First-principles data

HSE06 hybrid DFT predicts that a Ga vacancy near the interface of Al2O3 on GaN(0001) (1.6 Å into the GaN from interface 2, the N face, (000-1), of GaN against Al2O3, at a site bonded to 4 N) (remark: one site in one model; a metastable level; this method missed its lab check) has a thermodynamic charge transition level ε(0/-1) referenced to the GaN valence band maximum of 1.36 eV, a CTL (0/-1) depth below the GaN CBM of 1.85 eV, a (0/-1) charge transition level above the VBM of amorphous Al2O3 of 2.82 eV and an EC − Et (0/-1, a-Al2O3) of 2.62 eV.